Calculated properties

reaction [Pd(OH)3(H2O)3]⁺(aq) ⇌ [Pd(OH)4(H2O)2](aq) + H⁺(aq) / PBE0-D3(BJ)/SMD//B3LYP-D4 with 12 explicit outer waters (remark: the same calculation in ωB97M-V/SMD missed its lab check; the method's mean absolute error on like measurements is 2.2 log units) / pKa (25 °C) 2.8